Computed values

NaFeF3 (100) surface (space group Pnma), d_slab = 11.3 Å
functional: HSE06
ionization potential: 5.35 eV

RbLiSnBr5Cl (space group P1)
functional: HSE06
cell volume per atom: 35.3 A^3/atom

RuCuAl4 (space group P4/mmm), neutral Cu on the Ru site, 24-atom supercell
functional: PBEsol
near-Fermi-level density of states (DOS, window half-width ≈ 0.4 eV): 0.430 states/eV per atom

WC-type MoN
functional: WC
near-Fermi-level density of states (DOS, window half-width ≈ 0.4 eV): 0.560 states/eV per atom

Ag2HgSe2 (space group P-1), Au substituting for Ag, 1 in 14
functional: PBEsol
substitutional energy: 0.00 eV

InGeTe3 (space group R-3), 2D slab, 1-layer-thick film
functional: HSE06+D3
⟨d_NN⟩: 2.626 Å
thickness d from the bottommost to the topmost atom: 3.794 Å
length of lattice vector a: 7.122 Å

InSb3SeTe5 (space group R3m), neutral Se on the Sb site (site 3 of 3), 40-atom supercell, referenced to the pure elements
functional: mBEEF
remark: doubtful: it includes the strain energy of another functional's geometry
defect formation enthalpy ΔH_f: 1.18 eV

CaNb2Ru3 (space group P4/mmm), substitutional Mn on the Ru site (14-fold site), 1/12 substitution
functional: r2SCAN
near-Fermi-level density of states (DOS, window half-width ≈ 0.4 eV): 0.440 states/eV per atom